{"compound": "AgBiSCl2", "space_group": "Cmcm", "system": "Bi vacancy, in the growth that favours it most", "method": "r2SCAN with HSE06 band edges", "formation energy with Fermi level in mid gap [eV]": 0.92}
{"compound": "Mg2Te2O7", "space_group": "Cm, monoclinic", "system": "point defect V_Te, site 2a at 0.72 0 0.37, in equilibrium with the phases into which the crystal would decompose", "method": "r2SCAN with HSE06 band edges", "formation energy with Fermi level in mid gap [eV]": 5.38}
{"compound": "CdGaSbS", "space_group": "R3m, rhombohedral", "system": "point defect Pr_Cd, in the growth that favours it most", "method": "r2SCAN+rVV10 with HSE06 band edges", "formation energy with Fermi level in mid gap [eV]": 1.65}
{"compound": "strontium orthogermanate (Sr2GeO4)", "space_group": "P21/c, monoclinic", "system": "point defect N_O, site 4e at 0.28 0.52 0.06, in the growth that favours it most", "method": "r2SCAN with HSE06 band edges", "formation energy with Fermi level in mid gap [eV]": 2.26}